First-principles data

Calculations on a neutral Zn-on-Ir antisite in orthorhombic YIrZn in #63 (36-atom cell, from the pure elements) with r²SCAN yield a formation energy of 0.89 eV.

Calculations on a neutral Co-on-Hf antisite (site 2 of 2) in rhombohedral ordered Hf0.75Zr0.25Co in #166 (32-atom cell, from the pure elements) with GGA-PBEsol yield a formation energy of 0.97 eV.

Calculations on a neutral Pd vacancy (next to 2 Mg, 2 Mo and 8 Pd) in tetragonal MgMoPd6 in #123 (32-atom cell, from the pure elements) with HSE06 (remark: doubtful: it includes the strain energy of another functional's geometry) yield a formation energy of 2.15 eV.

Calculations on a neutral interstitial B atom in monoclinic La2Pd2Au3 in #12 (28-atom cell, from the pure elements) with r²SCAN yield a formation energy of 1.47 eV.

Calculations on a neutral In-on-Ta antisite (site 2 of 2) in monoclinic Ta3In2Se6 in #5 (33-atom cell, from the pure elements) with r²SCAN (remark: doubtful: the cells may differ in a second way, such as a distortion that only some of them made, so their differences needn't come from the stated change) yield a formation energy of 2.59 eV.

With MACE-MPA-0 (machine-learned potential), we obtain for a neutral Au vacancy (next to 9 Au, 1 La and 4 Zn) in monoclinic LaAu7Zn5 in #5 (26-atom cell, from the pure elements) (remark: doubtful) a formation energy of 0.59 eV.

Calculations on a neutral Pd-on-Si antisite in monoclinic Ti8PdSi2Sb4 in #5 (30-atom cell, from the pure elements) with r²SCAN yield a formation energy of 1.33 eV.

With r²SCAN, we obtain for a neutral Ni vacancy (site 4 of 5) in orthorhombic Mn3FeNi12 in #65 (32-atom cell, from the pure elements) a formation energy of 2.13 eV.

Calculations on a neutral Zr-on-Sr antisite in cubic Sr2ZrAlO6 in #225 (30-atom cell, from the pure elements) with r²SCAN+D3(BJ) yield a formation energy of -3.92 eV.

Calculations on a neutral Zn vacancy in MgLaZnIn2 in I-4m2 (25-atom cell, from the pure elements) with LDA (remark: doubtful: it includes the strain energy of another functional's geometry) yield a formation energy of 1.40 eV.

With r²SCAN, we obtain for a neutral Al-on-Sb antisite (site 2 of 2) in tetragonal ordered AlP0.4Sb0.6 in #119 (50-atom cell, from the pure elements) a formation energy of 2.77 eV.

Calculations on a neutral Ti vacancy (site 2 of 4) in tetragonal Ti9ZnIn2 in #123 (24-atom cell, from the pure elements) with r²SCAN+SOC (remark: doubtful: it includes the strain energy of another functional's geometry) yield a formation energy of 1.89 eV.

Calculations on a neutral interstitial Cu atom in monoclinic Cs2NaVO4 in #11 (32-atom cell, from the pure elements) with LDA (remark: doubtful: it includes the strain energy of another functional's geometry) yield a formation energy of 3.24 eV.

Calculations on a neutral Rh vacancy in tetragonal La4Rh in #141 (30-atom cell, Rh-rich) with GGA-PBEsol yield a formation energy of 2.14 eV.

Calculations on a neutral Ge vacancy (9-fold site) in LaRh6Ge4 in P-6m2 (33-atom cell, from the pure elements) with HSE06 (remark: doubtful: it includes the strain energy of another functional's geometry) yield a formation energy of 4.64 eV.

With r²SCAN, we obtain for a neutral Se-on-In antisite (site 7 of 8) in a sheet of ordered InTe0.25Se0.375S0.375 (32-atom cell, from the pure elements) (remark: doubtful: the cell, or its vacuum, may be too small for this result) a formation energy of 2.07 eV.

With GGA-PBEsol, we obtain for a neutral interstitial H atom in trigonal Zr6VSb2 in #157 (27-atom cell, from the pure elements) a formation energy of -0.80 eV.

Calculations on a neutral Cu vacancy in monoclinic Sr3Au4Cu2 in #12 (27-atom cell, from the pure elements) with mBEEF (remark: doubtful: it includes the strain energy of another functional's geometry) yield a formation energy of 0.16 eV.

With HSE06, we obtain for a neutral Ge self-interstitial in orthorhombic BaGa2Ge2 in #63 (30-atom cell, from the pure elements) (remark: doubtful: it includes the strain energy of another functional's geometry) a formation energy of 1.99 eV.

Calculations on a neutral Te vacancy (site 5 of 5) in triclinic Cd4Hg3Se2Te5 in #1 (28-atom cell, from the pure elements) with LDA (remark: doubtful: it includes the strain energy of another functional's geometry) yield a formation energy of 2.05 eV.

With vdW-DF, we obtain for a neutral Pt vacancy (site 2 of 4) in tetragonal Hf2TaPt9 in #123 (24-atom cell, from the pure elements) (remark: doubtful: it includes the strain energy of another functional's geometry) a formation energy of 1.37 eV.

Calculations on a neutral Mo vacancy (next to 6 Te) in hexagonal ordered W0.25Mo0.75STe in #187 (48-atom cell, from the pure elements) with BEEF-vdW (remark: doubtful: it includes the strain energy of another functional's geometry) yield a formation energy of 2.44 eV.

Calculations on a neutral Zr-on-Co antisite in CsCl-type ZrCo (32-atom cell, Zr-rich) with GGA-PBEsol (remark: not the ground state) yield a formation energy of 1.15 eV.

Calculations on a neutral Ir vacancy (next to 3 Co, 8 Ir and 1 Ni) in Ir6CoNi in C2/m (32-atom cell, from the pure elements) with BEEF-vdW (remark: doubtful: it includes the strain energy of another functional's geometry) yield a formation energy of 1.57 eV.

Calculations on a neutral Ni vacancy (site 3 of 3) in PtNi3 in I4/mmm (32-atom cell, Ni-rich) with PET-OMat-S (machine-learned potential) yield a formation energy of 1.32 eV.

Calculations on a neutral O vacancy (next to 2 Si) in orthorhombic ordered Ge0.5Si0.5O2 in #17 (24-atom cell, from the pure elements) with MACE-MPA-0 (machine-learned potential) yield a formation energy of 5.85 eV.

With GGA-PBEsol, we obtain for a neutral interstitial O atom in tetragonal SrPd2ZnGa in #119 (25-atom cell, from the pure elements) a formation energy of -2.34 eV.

Calculations on a neutral S vacancy (next to 2 Sn and 1 Th) in monoclinic Rb2ThSnS4 in #10 (32-atom cell, from the pure elements) with HSE06 yield a formation energy of 3.63 eV.

With r²SCAN, we obtain for a neutral P self-interstitial in monoclinic SrPd3P in #12 (30-atom cell, from the pure elements) a formation energy of 0.99 eV.

With WC, we obtain for a neutral Se vacancy in rhombohedral ordered MgSe0.5Te0.5 in #160 (52-atom cell, from the pure elements) (remark: doubtful: it includes the strain energy of another functional's geometry) a formation energy of 4.09 eV.

With r²SCAN, we obtain for a neutral Zn-on-Zr antisite (13-fold site) in Zr6FeZn in C2/m (32-atom cell, from the pure elements) a formation energy of 0.33 eV.

With r²SCAN+D4+SOC, we obtain for a neutral Ga vacancy (site 2 of 2) in monoclinic ordered Ga0.75Al0.25As0.5Sb0.5 in #5 (32-atom cell, from the pure elements) (remark: doubtful: it includes the strain energy of another functional's geometry) a formation energy of 2.95 eV.